We ran r²SCAN+U on triclinic CoP4O12 (P-1) and found that its bulk over shear modulus is 0.66, its longitudinal sound speed is 4.02 km/s, its transverse sound speed is 2.85 km/s, its mean sound speed is 3.09 km/s, its Debye temperature is 387 K and its minimum lattice thermal conductivity is 0.96 W/(m K). We ran r²SCAN on cubic VCrRuSi (F-43m) (remark: metallic, and in good metals electrons carry most of the heat) and found that its bulk over shear modulus is 2.00, its longitudinal sound speed is 7.10 km/s, its transverse sound speed is 3.89 km/s, its mean sound speed is 4.34 km/s, its Debye temperature is 556 K and its minimum lattice thermal conductivity is 1.5 W/(m K).